According to HSE06 ΔSCF on r2SCAN+rVV10 geometries, a surface Ge atom (bonded to 3 Ge, and to C of the adsorbate; 0.5 Å below the adsorbate-free surface's top heavy atom) beside intact adsorbed MgCp2 on bare Ge(100), with buckled dimers (p(2×2)) (coverage 0.78 per nm²) (remark: its lab check passed, but had no case like this; partly dissociated, with a bond stretched by over 18%; a 3p hole stands in for the 3d one) has a Ge 3d5/2 core ionization energy (relative to the vacuum level of the surface with no adsorbate, calibrated using one experimental peak) of 33.96 eV and a Ge 3d5/2 BE shift from the substrate signal of 0.14 eV.